Computed values

| Crystal | Symmetry | Case | Theory | Remark | Substitution energy [eV] |
|---|---|---|---|---|---|
| MgZrNb2O8 | P2 | Lu substituting for Zr, 1 in 4 | HSE06 hybrid DFT | - | 3.0 |
| Pt2In3 | P-3m1, trigonal | Ir atom occupying a Pt lattice site (Ir_Pt), 1 in 12 | TM | doubtful: it includes the strain energy of another functional's geometry | 0.7 |
| Sc3NbO | R-3m, rhombohedral | Sn atom occupying a Nb lattice site (Sn_Nb), 1 in 7 | PET-MAD-S 1.6 (machine-learned potential) | - | -3.2 |
| MgSn4Te5 | C2/m, monoclinic | Pb atom occupying a Sn lattice site (Pb_Sn) (site 2 of 2), 1 in 12 | DFT (PBEsol) | - | -0.2 |
| Lu3Pd4 | R-3, rhombohedral | Au atom occupying a Pd lattice site (Au_Pd) (site 2 of 3), 1 in 16 | r2SCAN+D3(BJ)-ATM+SOC | doubtful: it includes the strain energy of another functional's geometry | 0.2 |
| LuRhSn | P31m, trigonal | Cu atom occupying a Rh lattice site (Cu_Rh) (next to 6 Lu and 3 Sn), 1 in 9 | r2SCAN meta-GGA | - | 1.0 |
| NiGa5 | I4/mcm | Cu substituting for Ni, 1 in 4 | r2SCAN meta-GGA | - | 1.0 |
| Na3Ba3SbBi2 | P31m, trigonal | Lu atom occupying a Ba lattice site (Lu_Ba), 1 in 9 | DFT (PBEsol) | - | 1.6 |
| Pd13Al9 | P-3m1, trigonal | Co atom occupying a Pd lattice site (Co_Pd) (site 1 of 4), 1 in 26 | SCAN+rVV10 | doubtful: it includes the strain energy of another functional's geometry | 1.4 |
| ZnSnSb2 | I-42d | P substituting for Sn, 1 in 8 | HSE06 hybrid DFT | doubtful: it includes the strain energy of another functional's geometry | 1.4 |
| chalcopyrite zinc germanium diarsenide | I-42d, tetragonal | Bi atom occupying a Ge lattice site (Bi_Ge), 1 in 8 | N12 | - | 1.3 |
| PdAl | P213 | Ni substituting for Pd, 1 in 16 | r2SCAN meta-GGA | - | 0.8 |
| epsilon-VPO5 | Cc | Si substituting for P, 1 in 4 | r2SCAN meta-GGA | - | 1.3 |
| Hf4Zr3CN6 | Cm, monoclinic | F atom occupying a N lattice site (F_N) (site 6 of 6), 1 in 18 | DFT (PBEsol) | - | 0.6 |
| wurtzite-stannite Cu2HgSiS4 | - | Nb atom occupying a Si lattice site (Nb_Si), 1 in 4 | SOGGA11 | doubtful: it includes the strain energy of another functional's geometry | -0.2 |
| MoN | P31c | Pt substituting for Mo (site 1 of 2), 1 in 24 | optB88-vdW | doubtful: it includes the strain energy of another functional's geometry | 4.1 |
| Ca4TiN4 | P-1, triclinic | Sc atom occupying a Ti lattice site (Sc_Ti), 1 in 4 | MACE-MPA-0+D3(BJ) (machine-learned potential) | - | 1.3 |
| Cs2Mo3As3 | P-6m2, hexagonal | P atom occupying an As lattice site (P_As) (site 2 of 2), 1 in 12 | r2SCAN meta-GGA | - | -0.2 |
| In2GaPAs2 | P1, triclinic | Si atom occupying a P lattice site (Si_P), 1 in 6 | WC | doubtful: it includes the strain energy of another functional's geometry | 1.5 |
| Li4SeO5 | C2/c | Nb substituting for Se, 1 in 4 | mBEEF | doubtful: it includes the strain energy of another functional's geometry | -5.4 |
| AgH3NBr | P21/m, monoclinic | P atom occupying a N lattice site (P_N), 1 in 12 | SCAN+rVV10 | doubtful: it includes the strain energy of another functional's geometry | 1.4 |
| Zr2PdNiCu2Ga2 | P-4m2 | Zn substituting for Ga, 1 in 8 | PET-OMat-S (machine-learned potential) | - | 0.4 |
| Sc4Hf3TaN8 | R-3m, rhombohedral | P atom occupying a N lattice site (P_N) (next to 3 Hf and 3 Sc), 1 in 16 | DFT (PBEsol) | - | 3.8 |
| WCr2 | Fd-3m, cubic | Ti atom occupying a Cr lattice site (Ti_Cr), 1 in 16 | DFT (PBEsol) | - | 0.2 |
| W3MoSe6Te2 | Cm | I substituting for Te, 1 in 4 | rVV10 | - | 0.7 |
| CaAuGa6 | P4/mmm, tetragonal | Cu atom occupying an Au lattice site (Cu_Au), 1 in 4 | HSE06 hybrid DFT | - | 0.4 |
| alpha-vanadia | - | Se atom occupying an O lattice site (Se_O) (1-fold site), 1 in 20 | HSE06 hybrid DFT | doubtful: it includes the strain energy of another functional's geometry | 2.9 |
| Ti2IrAl3 | P63/mmc | Ag substituting for Ir, 1 in 6 | DFT (PBEsol) | - | 1.9 |
| kesterite Cu2ZnSnSe4 | I-4 | Rh substituting for Cu (site 2 of 2), 1 in 10 | GAM | doubtful | 1.3 |
| GaAl5Sb6 | R3, rhombohedral | Sn atom occupying a Ga lattice site (Sn_Ga), 1 in 4 | PET-OMAD-S (machine-learned potential) | - | 0.4 |
| TiHf4NbC6 | P3m1, trigonal | O atom occupying a C lattice site (O_C) (site 1 of 6), 1 in 24 | DFT (PBEsol) | - | -4.3 |
| V5S8 | C2/m | Ni substituting for V (site 1 of 3), 1 in 10 | PET-OMat-S (machine-learned potential) | - | 1.5 |